- decomposition of adsorbed SiCl2N(CH3)2 to adsorbed N(CH3)2 and adsorbed SiCl2 on Si/Ti-terminated Ti5Si3(0001): rev-vdW-DF2 (remark: the program warned about an electronic state) d(N–Si) at the transition state for the bond being cleaved 3.04 Å, magnitude of the imaginary vibrational wavenumber at the saddle point, slab kept rigid 83 cm⁻¹, net Bader charge on the adsorbate in the activated complex -1.24 e, ZPE difference between transition state and initial state -0.08 eV